Simulation summary

- bare CoSi2(111), ending in a Si-Co-Si trilayer, Mg atom (bonded to 3 C, and to Co and Si of the surface) of intact adsorbed MgCp2, coverage 0.91 per nm²: PBEsol ΔSCF on r2SCAN+rVV10 geometries (remark: its lab check passed, but had no case like this; partly dissociated, with a bond stretched by over 18%; its calibration, in a metal, may not carry over) BE(Mg 2p3/2) relative to the Fermi edge with single-line experimental calibration 50.39 eV
- interstitial H near the Si4O5N2/Si(001) interface, 0.5 Å into Si from interface 2, 1 N bond(s) at q = +1, 1 Si bond(s) at q = -1: HSE06 hybrid DFT (remark: one site in one model; its depth differs with its charge) integrated spin density in charge state +1 0.00 Bohr magnetons, closest-neighbor bond length of the H atom, to N, charge state +1 1.028 Å, intrinsic atomic orbital (IAO) partial charge of H in charge state +1 0.34 e
- gas-phase ion-pair formation e⁻ + Ni(CO)2(PMe3) → Ni(CO)2⁻ + PMe3⁺ + e⁻: B2GP-PLYP-D3(BJ)//ωB97X-D3(BJ) (remark: not checked against measurements; the double hybrid and the other functionals disagree; spin-contaminated) 0 K thermochemical threshold energy 10.91 eV
- amorphous InGaZnO4 (cooled at 270 K/ps), Zn atom (bonded to 4 O; 3.77 Å from the defect) at interstitial H (charge -1; as a hydroxyl; nearest metals Ga at 2.4 Å, In at 2.6 Å, In at 2.6 Å, Zn at 3.0 Å and Ga at 3.2 Å): LAK on r2SCAN geometries (remark: such values missed their lab check; a learned potential made the glass; it may ionize in a larger cell; metals trap two of the electrons, and in HSE06 such forms are almost never as stable as charge +1; includes a lasting rearrangement of the glass) ⁶⁷Zn quadrupolar coupling constant C_Q 18.6 MHz